Computed values

compound, symmetry, case, method, remark, result
SeTeZr, -, "two-dimensional (2D) nanosheet, isotropic in-plane strain of -3%", GGA-PBEsol, -, average nearest-neighbour interatomic distance 2.723 Å; vertical distance between the top and bottom atoms 3.501 Å; minimum first-shell coordination distance d_min of Te 2.891 Å; longest Te bond length in the first coordination shell 2.891 Å
AgAuPt2, P2/m, +1.5% equibiaxial strain in (001), PET-OMat-S (machine-learned potential), -, strain energy 6.220 meV/atom; mean in-plane normal stress in the tension-positive convention 3.864 GPa
AlGa4In2O12Sc, P1, -, GGA-PBEsol, -, E_f -2.11 eV/atom
O4ScTa, P-4m2, P = 10 GPa, LDA, -, harmonic average of the effective mass of holes over crystal directions 1.097 m_e
AlMg2O5V, Cc, -, PBE+U, -, lattice parameter along the a axis 14.51 Å; b-axis length 5.496 Å; c 5.233 Å; β (conventional cell) 110.4 °
In2GaPAs2, Imm2, "+1.5% biaxial strain in the (100) plane, other dimensions held", MACE-MPA-0 (machine-learned potential), -, frequency of the lowest Γ-point optical mode (negative values denote imaginary frequencies) 58.55 1/cm
Co3Ir3Nb2, P-4m2, -, MACE-MPA-0 (machine-learned potential), -, frequency of the lowest Γ-point optical mode (negative values denote imaginary frequencies) 104.3 1/cm
ordered LuIn1.5Al1.5, Pmm2, -, PET-OMAD-S (machine-learned potential), -, frequency of the lowest Γ-point optical mode (negative values denote imaginary frequencies) 66.51 1/cm
ordered In0.5Ga0.5N, R-3m, -, PBE+D4, without LO-TO splitting, maximum zone-center phonon frequency (no LO-TO splitting) 565 1/cm
ordered Hf0.5Zr0.5O2, Cmmm, uniaxial [001] strain of +2%, GGA-PBE, -, strain energy 5.424 meV/atom; uniaxial stress (tension positive) 6.827 GPa
ordered Ga0.75Al0.25Sb, Cm, -, GW (G0W0 from PBE), -, theoretical energy gap 0.88 eV
InO6Sc3, R3, -, GGA-PBE, -, density 4.670 g/cc; average nearest-neighbour interatomic distance 2.087 Å; lattice parameter along the a axis 5.418 Å; c 14.51 Å; average distance from the Sc site to its 6 nearest neighbors 2.148 Å
HfZrN2, P4mm, +2% biaxial strain in the (001) plane, GGA-PBEsol, -, mean in-plane normal stress in the tension-positive convention 11.56 GPa
ordered Cd0.5Zn0.5PtF6, P-1, -3% equibiaxial strain in (001), HSE06@PBE, -, theoretical energy gap 4.10 eV
Ba3GeTe4, Pm-3m, -, GGA-PBE, doubtful, theoretical energy gap 0.56 eV
ordered W0.5Mo0.5Te2, P-6m2, P = 4 GPa, GW (G0W0 from PBE), -, theoretical direct band gap 1.109 eV